DFT results

hybrid DFT (HSE06) gives V_O + 2H near the interface of a-Al2O3 on bixbyite In2O3(001) (7.3 Å into the bixbyite In2O3 from interface 1) (remark: one site in one model; a metastable level; the passivant doesn't stay bonded at the defect; this method missed its lab check) a charge-transition level (+3/+2) above the valence band edge of bixbyite In2O3 of 2.10 eV.